Calculations on the second transition state in the aqueous cleavage of the Si-N bond of Si(SiH3)(NH2)2-NHSiH3 (a cluster model of silicon-rich nitride) by H3PO4 (3 further explicit waters, etchant at 1 mol/L, associative path; at this point: 2 H transfers) with ωB97M-V/SMD//B3LYP-D4 yield a Wiberg bond order between the central Si and the leaving N of 0.80, an IAO atomic charge at the Si centre of 1.37 e and a leaving N atom charge (IAO) of -1.16 e.

Calculations on the reaction HfCp(NMe2)3 → Hf(C5H5)(NMe2)2* + NMe2* (HfCp(NMe2)3 = (cyclopentadienyl)tris(dimethylamido)hafnium) at a full inhibitor layer of trimethylamine (bound by NMe3 → C3H8N* + ½ H2; 3.4 per nm²) on bare W(110) surface (supercell area 1.48 nm², p$_{gas}$ = 10 Pa) with transition-state theory on r2SCAN+rVV10 (remark: not checked against measurements; from a constrained structure, not a true saddle; the final products' energy is unknown; with estimated vibrations) yield a log₁₀ of the net reaction rate per surface site (s⁻¹) at 150 °C, side reactions ignored of -45.0, a log₁₀ of the net reaction rate per surface site (s⁻¹) at 250 °C, side reactions ignored of -37.8 and a log₁₀ of the net reaction rate per surface site (s⁻¹) at 350 °C, side reactions ignored of -32.8.

Calculations on an O atom (neighbours Ga at 1.85 Å (which has 4 O), Zn at 1.94 Å (4 O), In at 2.31 Å (7 O), In at 2.48 Å (6 O); 2.56 Å from the defect) at interstitial H (charge 0; as H on metal; nearest metals Zn at 1.7 Å, Zn at 2.8 Å, Ga at 2.9 Å, In at 3.2 Å and In at 3.3 Å) in amorphous 2:1:2 indium-gallium-zinc oxide with HSE06 on r2SCAN geometries (remark: a learned potential made the glass; the structure isn't a minimum in HSE06; this form is never the stable one in HSE06) yield a s contribution to the local spin moment in the PAW sphere of 0.004 electrons and a spin-up minus spin-down p occupancy of the atom's PAW sphere of 0.087 electrons.

With scalar-relativistic r2SCAN, we obtain for an isolated pair of neutral B and Ta atoms (lowest electronic state found, the interaction energy over the bare nuclei's repulsion) (remark: not checked against measurements; lacks spin-orbit coupling, which matters here) a φ(r = 0.7 Å) of 0.0247, a φ(r = 0.8 Å) of 0.0166, a φ(r = 0.9 Å) of 0.0111, a φ(r = 1 Å) of 0.00732, a φ(r = 1.1 Å) of 0.00475 and a φ(r = 1.2 Å) of 0.00295.

With rev-vdW-DF2, we obtain for surface decomposition of SiHBr$_2$* to SiHBr* + Br* on the Si termination of TiSi$_2$(111) in the C54 phase (remark: not checked against measurements) a reaction energy with each species adsorbed separately of -0.15 eV.

With r2SCAN-D4//ωB97X-D3(BJ), we obtain for gaseous Al(iBu)Cl2 (name: dichloro(isobutyl)aluminium) (remark: not checked against measurements) an EA (adiabatic) of 0.97 eV and an anion VDE of 2.01 eV.

Calculations on a P$_{Se}$-Va$_{Se}$ pair in 2H-tungsten(IV) selenide (2H polytype, at the measured lattice, charge 0, C3v symmetry, local vibrational mode: the highest of 2) with RPBE yield a harmonic vibrational frequency of 380 1/cm.

Calculations on polar orthorhombic (Pca21) Hf0.25Zr0.75O2 with Ge on 6.25% of the cation sites (stress-free, one quasi-random Zr23Hf7Ge2O64 cell, uniform polarization reversal with the polar and spacer layers swapping roles) with HSE06 on r2SCAN+rVV10 geometries (remark: the band's highest image may be no saddle; another path to the same state is lower) yield a theoretical electronic band gap (at the transition state) of 5.77 eV.

With scalar-relativistic r2SCAN, we obtain for an isolated pair of neutral Nb and Bi atoms (lowest electronic state found, classical scattering by the repulsive part of the potential, by centre-of-mass energy) (remark: not checked against measurements) a transport cross section at 100 eV of 5.91 Å², a transport cross section at 300 eV of 3.73 Å², a transport cross section at 1000 eV of 2.11 Å² and a transport cross section at 3000 eV of 1.17 Å².

With r2SCAN+rVV10, we obtain for Sr-substituted polar orthorhombic Hf$_{0.75}$Zr$_{0.25}$O$_2$ with Sr on 3.12% of cation sites and 1.56% of the O sites vacant to compensate it (fully relaxed, single Hf$_{23}$Zr$_8$SrO$_{63}$ SQS) an ECN of Sr of 6.3, a mean bond length around Sr of 2.438 angstrom, an ECN of Hf of 6.7, a mean bond length around Hf of 2.131 angstrom, an ECN of Zr of 6.5 and a mean bond length around Zr of 2.136 angstrom.

Calculations on a free-standing (111) film of 5 cation layers cut from polar orthorhombic (Pca21) Hf0.5Zr0.5O2 (polar axis c, Hf and Zr in alternate planes, bare) with PBEsol on r2SCAN+rVV10 geometries (remark: not checked against measurements; includes the effect of the field from its faces' net charge) yield a slab energy in excess of the bulk crystal divided by the total area of both surfaces of 1.350 J/m² and an energy with respect to the bulk monoclinic (P21/c) phase of 437.7 meV per cation.

Calculations on an F atom (bonded to W; one of 4 alike) of intact adsorbed WF6 on clean α-Al$_2$O$_3$(0001) slab (0.73 nm⁻² coverage) with PBEsol ΔSCF on r2SCAN+rVV10 geometries (remark: not checked against measurements; partly dissociated, with a bond stretched by over 18%; at best metastable, as a reacted form is lower; a bond of the surface opens; less sure, as electrons probably drifted into a level that the hole pulls down) yield a F 1s CLS vs. W-bonded F in gas-phase WF$_6$ of -2.74 eV.

With r2SCAN on r2SCAN+rVV10 geometries, we obtain for a surface Ru atom (bonded to 9 Ru, and to 2 C of the adsorbate; 0.1 Å above the adsorbate-free surface's top heavy atom) beside intact adsorbed hexafluorobutadiene on pristine Ru(0001) (0.99 nm⁻² coverage) a Bader atomic charge q(Ru) in the electronic ground state of 0.07 e and a Bader charge of Ru with the core hole (hole charge included) of -0.24 e.

With optB86b-vdW, we obtain for a 5-layer stack of BN in Ab Ba Cb Bc Cb stacking (stacking order: bottom → top, anions: uppercase) (remark: not checked against measurements) an in-plane lattice constant held at the single-layer value of 2.510 angstrom, an interlayer binding energy per interface of 25.41 meV/Å^2, an electrostatic potential offset between vacuum plateaus (top minus bottom) of -147.7 mV and a 2D electric polarization along the upward surface normal of -1.308 pC/m.

Calculations on the reaction Si-H* + SiMe3Cl → Si-Cl* + SiHMe3 (ligand's swap with surface hydrogen) on 2×1-reconstructed Si(100) with each dimer atom terminated by one H (A = 1.18 nm² per surface cell) with r2SCAN+rVV10 (remark: not checked against measurements; the saddle covers only part of the step) yield a ΔE‡ (from the adsorbed state) of 1.62 eV, an E$_{TS}$ relative to separated reactants of 1.32 eV, a reverse barrier from the adsorbed products of 1.37 eV and a max(E$_j$ − E$_i$) over all states i and later states j of the reaction path, including the desorbed state of 1.62 eV.

With r2SCAN+rVV10//rev-vdW-DF2, we obtain for cleavage of hydrogen from surface-bound MoO(OH), with MoO$_2$ and H both staying adsorbed, on tetragonal MoSi$_2$(112) terminated by silicon (remark: this method puts whole depositions too far uphill) a reaction energy with each species adsorbed separately of -0.79 eV.